Formula	Space group	System	Theory	Remark	Result
monoclinic hafnia	#14	(H_i + Vac_O) complex, on the O site with 3 Hf neighbours at a mean 2.08 Å, net spin 1 μB at charge 0 and 0 μB at charge -1, in a metastable form at charge -1	DFT-HSE06	one charge is never the lowest (negative U); the host also self-traps holes; such energies were too low in their lab check	vertical emission energy for radiative hole capture at charge state -1 3.52 eV
4H-silicon carbide	#186	interstitial H atom neighboring a vanadium-for-Si substitution, on the quasi-cubic site of Si, net spin 0 μB at charge +2 and 1 μB at charge +1	DFT-HSE06	such energies were too low in their lab check	vertical emission energy for radiative electron capture at charge state +2 2.02 eV; vertical photoionisation energy for electron release from charge state +1 3.00 eV; vertical emission energy for radiative hole capture at charge state +1 0.14 eV; vertical optical transition energy for hole ionization at q = +2 1.12 eV